Calculated properties

Within DFT (r2SCAN), the CaMnNiP₂(1 0 0) surface (space group No. 119) (5.7 Å thick layer) (remark: doubtful) is found to have a WF of 4.0 eV.
Within r2SCAN+SOC, the VPtB(0 0 1) surface (space group No. 63) (5.8 Å thick layer) is found to have a WF of 4.3 eV.